[HSE] Ir4CoRu4 [Imm2, orthorhombic] (remark: doubtful: it includes the strain energy of another functional's geometry): excess enthalpy over a mechanical mixture of I4/mmm Ir4Co5 and I4/mmm Ir4Ru5 = 114.6 meV per atom